First-principles data

Li5TaO5 [C2/m, #12], at 300 K by DFT (r2SCAN) -> frequency below which heat is carried (50%) 76 cm-1, frequency below which heat is carried (90%) 269 cm-1
Nb3Al2N [P4132, #213] by DFT (r2SCAN) -> highest phonon frequency 610 cm-1, mean phonon frequency 283 cm-1, Debye temperature of the mean phonon frequency 542 K, widest phonon gap 84 cm-1, zero point energy 52.6 meV/atom, isochoric specific heat at 298 K 0.364 J/(g K)